amorphous InGaZnO₄ generated with a cooling rate of 3 K/ps, In atom (with a share of the trapped electrons; neighbours O at 2.15, 2.17, 2.17, 2.21 and 2.38 Å; nearest metal Ga at 2.53 Å; 4.04 Å from the defect) at interstitial H (charge -1; as a hydroxyl; nearest metals Ga at 2.4 Å, Ga at 2.4 Å, Zn at 2.5 Å, In at 3.1 Å and In at 3.2 Å) by HSE06 on r2SCAN geometries (remark: such values missed their lab check, which had only other elements; a learned potential made the glass; metals trap two of the electrons, and in HSE06 such forms are almost never as stable as charge +1; includes a lasting rearrangement of the glass; the sign means little, as η is near 1) => quadrupole coupling C_Q of ¹¹⁵In -307 MHz, field-gradient asymmetry η 0.97